Simulation summary

With SCAN, we obtain for MnGa2Al6 (space group P-62c) a density of states within about 0.4 eV of the Fermi level of 0.310 states/eV per atom.

Calculations on MgAg2SiSSe3 (space group Cm) with OFR2 yield a volume of 23.7 Å³ per atom.